Ge₃Si₃N₈ (P6̄), under an applied pressure of 5 GPa by GGA-PBE -> volume change -2.376 %
WReS4 (P-6m2), at 3 GPa by rev-vdW-DF2 -> volume change -5.583 %
titanium tantalum oxide (TiTaO₄) (P4̄m2), under an applied pressure of 4 GPa by GGA-PBEsol -> volume change -2.016 %
Pb2ZnF6 (I4/mmm), at 7.5 GPa by rVV10 -> volume change -8.032 %